First-principles data

Q: What does DFT (r2SCAN) give for Co₆Nb₂Ta₅ (R3̄m)?
A: The average atomic basin volume of tantalum from Bader analysis is 15.2 Å3, the average atomic basin volume of niobium from Bader analysis is 14.6 Å3 and the average atomic basin volume of cobalt from Bader analysis is 13.1 Å3.

Q: What does DFT (r2SCAN) give for AgO₈S₂Tl (C2/m)?
A: The average atomic basin volume of thallium from Bader analysis is 15.2 Å3, the average atomic basin volume of silver from Bader analysis is 19.9 Å3, the average atomic basin volume of sulfur from Bader analysis is 3.7 Å3 and the average atomic basin volume of oxygen from Bader analysis is 15.2 Å3.

Task: estimate the r2SCAN+U result for Ca₂CeMoO₆ (P2₁/c).
Answer: average atomic basin volume of calcium from Bader analysis 12.0 Å3, average atomic basin volume of cerium from Bader analysis 15.4 Å3, average atomic basin volume of molybdenum from Bader analysis 10.6 Å3 and average atomic basin volume of oxygen from Bader analysis 14.0 Å3

Task: estimate the r2SCAN+rVV10 result for C19H11N3 (P-1).
Answer: average atomic basin volume of carbon from Bader analysis 10.5 Å3, average atomic basin volume of hydrogen from Bader analysis 6.1 Å3 and average atomic basin volume of nitrogen from Bader analysis 22.1 Å3